{"formula": "trigonal GeSb4Te7", "lab value": "a = 4.21, c = 23.65 Å (hexagonal)", "xc": "r²SCAN+rVV10", "a-axis lattice constant [Å]": 4.269, "unit-cell edge length c [Å]": 24.07}
{"formula": "La2YLuO6", "sg": "Pm", "case": "N substituting for O (next to 2 La, 2 Lu and 1 Y), 1 in 24", "xc": "PBE", "net spin magnetisation per cell [μ_B]": 1, "maximum atom-resolved spin moment [μ_B]": 0.677}